Task: estimate the HSE06 result for HfZrN2Se (C2/m).
Answer: average distance from Hf to its 4 nearest neighbors 2.134 Å and average distance from Zr to its 4 nearest neighbors 2.146 Å